DFT results

Q: What does LDA give for B3 In1 P4 (space group Amm2) (remark: doubtful: it includes the strain energy of another functional's geometry)?
A: The E_f is 0.49 eV atom⁻¹.

Task: estimate the LDA result for CsGaF4 (space group I-4m2).
Answer: E_f -2.93 eV atom⁻¹

Q: What does PBE+D3(BJ) give for CdCl2 (space group Fm-3m)?
A: The E_f is -1.01 eV atom⁻¹.
When CdCl2 (R-3m) is measured, the formation enthalpy is -391.5 kJ/mol (298 K).

Q: What does PBE give for Al1 Ga1 O6 Sc2 (space group R3) (remark: doubtful: it includes the strain energy of another functional's geometry)?
A: The E_f is -2.91 eV atom⁻¹.

Task: estimate the PET-OMat-S (machine-learned potential) result for ScTa2V (space group Pmm2).
Answer: E_f 0.25 eV atom⁻¹

Task: estimate the SevenNet-l3i5 (machine-learned potential) result for B7N6P (space group I-4m2).
Answer: E_f -1.01 eV atom⁻¹

Task: estimate the PET-OMat-S (machine-learned potential) result for In3 N1 Te3 (space group P-62m).
Answer: E_f 0.17 eV atom⁻¹

Q: What does PBE give for GePbCSn (space group P-4m2)?
A: The E_f is 0.78 eV atom⁻¹.

Task: estimate the LDA result for Cu2 In1 O4 Sc1 (space group P-3m1).
Answer: E_f -2.01 eV atom⁻¹

Q: What does PBEsol give for Fe1 O3 P1 (space group R3m)?
A: The E_f is -1.42 eV atom⁻¹.

Task: estimate the RPBE result for Hf1 O8 Ti1 V2 (space group P2).
Answer: E_f -2.65 eV atom⁻¹

Task: estimate the PBE result for In3Ga4As7 (space group R3m).
Answer: E_f -0.27 eV atom⁻¹

Q: What does PW91 give for I1 Na3 S1 (space group R3m)?
A: The E_f is -1.19 eV atom⁻¹.

Q: What does r2SCAN give for Al1 In2 O6 Sc1 (space group P-6m2)?
A: The E_f is -2.64 eV atom⁻¹.

Task: estimate the PET-OMat-S (machine-learned potential) result for L12 MnNi3 (space group Pm-3m).
Answer: E_f -0.13 eV atom⁻¹

Q: What does PBEsol give for ordered GaP0.375As0.625 (space group R3m)?
A: The E_f is -0.34 eV atom⁻¹.

Q: What does TPSS give for O2 Sn1 Ti1 (space group P-6) (remark: doubtful: it includes the strain energy of another functional's geometry)?
A: The E_f is -1.79 eV atom⁻¹.

Task: estimate the PBEsol result for lanthanum monogermanide (LaGe) (space group Pnma).
Answer: E_f -0.87 eV atom⁻¹

Task: estimate the PBE result for La4 Se3 (space group R-3m) (remark: doubtful: it includes the strain energy of another functional's geometry).
Answer: E_f -1.60 eV atom⁻¹

Q: What does PBEsol give for Al2 Rh1 Ru1 (space group P2/m)?
A: The E_f is -0.90 eV atom⁻¹.

Q: What does MACE-MPA-0 (machine-learned potential) give for Pt3 Zn5 (space group Pmm2)?
A: The E_f is -0.39 eV atom⁻¹.

Task: estimate the WC result for O6 Pb1 Ru2 Sr1 (space group Imm2) (remark: doubtful: it includes the strain energy of another functional's geometry).
Answer: E_f -1.43 eV atom⁻¹

Q: What does LDA give for SnPt2S6 (space group P-31m) (remark: doubtful: it includes the strain energy of another functional's geometry)?
A: The E_f is -0.55 eV atom⁻¹.

Q: What does SevenNet-0 (machine-learned potential) give for Co1 Ni2 Pt1 (space group Pmmm)?
A: The E_f is -0.02 eV atom⁻¹.

Task: estimate the MACE-MPA-0 (machine-learned potential) result for O6 Ru1 Sc1 Sr2 (space group R-3).
Answer: E_f -2.62 eV atom⁻¹

Task: estimate the PBE result for In2GeSiO7 (space group Cm) (remark: doubtful: it includes the strain energy of another functional's geometry).
Answer: E_f -1.87 eV atom⁻¹

Q: What does WC give for Pt3PdSi2 (space group Amm2) (remark: doubtful: it includes the strain energy of another functional's geometry)?
A: The E_f is -0.70 eV atom⁻¹.

Q: What does revTPSS give for Ag1 C1 Zr2 (space group P63/mmc) (remark: doubtful: it includes the strain energy of another functional's geometry)?
A: The E_f is -0.53 eV atom⁻¹.

Q: What does r2SCAN give for Nb1 O6 Sr2 Ti1 (space group P4/mmm)?
A: The E_f is -3.34 eV atom⁻¹.

Task: estimate the PBEsol result for C1 Ca2 P1 Y1 (space group P4/mmm).
Answer: E_f -0.46 eV atom⁻¹

Q: What does SCAN give for Ca1 Cu5 (space group P6/mmm)?
A: The E_f is -0.13 eV atom⁻¹.

Q: What does PBE+U give for EuTl16Al12 (space group I-43m)?
A: The E_f is 0.15 eV atom⁻¹.